Formula; Symmetry; Method; Energy spacing of the two uppermost valence bands [eV]
C8H13Br2NO4; P21; r2SCAN+rVV10; 0.00
cubic Hg2Zn2OF6; Fd-3m; DFT (r2SCAN); 0.00
triclinic C14H14ClN3O; P-1; r2SCAN+rVV10; 0.12
monoclinic Tl2CaBr8; C2/m; r2SCAN+rVV10; 0.01
orthorhombic C9H9ClO; Fdd2; r2SCAN+rVV10; 0.00
orthorhombic La3BS6; Cmc21; DFT (r2SCAN); 0.10
BaHo2O4; Pnma; DFT (r2SCAN); 0.00
AuBr; P42/ncm; r2SCAN+rVV10; 0.00